Calculated properties

single K adatom on the Cu(100) surface by transition-state theory on PBEsol with r2SCAN+rVV10's prefactor (remark: the same calculation in r2SCAN+rVV10 missed its lab check on barriers; only a scale, as the barrier is under 3 kT) => rate per path of hopping in the easiest direction (25 °C) 2.6e+11 s⁻¹, rate per path of hopping in the easiest direction (100 °C) 3.4e+11 s⁻¹, rate per path of hopping in the easiest direction (250 °C) 4.7e+11 s⁻¹, rate per path of hopping in the easiest direction (400 °C) 5.6e+11 s⁻¹